First-principles data

Within LAK, ordered Si0.375Ge0.625 in P-43m, No. 215 is found to have an enthalpy of mixing ΔH_mix with respect to pure Fd-3m silicon and Fd-3m germanium of 35.99 meV atom⁻¹.
Within r2SCAN+rVV10, ordered Si0.625Ge0.375 in P-43m, No. 215 (remark: doubtful: it includes the strain energy of another functional's geometry) is found to have an enthalpy of mixing ΔH_mix with respect to pure Fd-3m silicon and Fd-3m germanium of 11.15 meV atom⁻¹.
Within r2SCAN+rVV10, ordered Si0.125Ge0.875 in P-43m, No. 215 (remark: doubtful: it includes the strain energy of another functional's geometry) is found to have an enthalpy of mixing ΔH_mix with respect to pure Fd-3m silicon and Fd-3m germanium of 5.397 meV atom⁻¹.
Within PBE, zinc-blende SiGe in F-43m (remark: doubtful) is found to have an enthalpy of mixing ΔH_mix with respect to pure Fd-3m silicon and Fd-3m germanium of 32.14 meV atom⁻¹.
Within r2SCAN+rVV10, Si3Ge in P-4m2 (remark: doubtful: it includes the strain energy of another functional's geometry) is found to have an enthalpy of mixing ΔH_mix with respect to pure Fd-3m silicon and Fd-3m germanium of 9.202 meV atom⁻¹.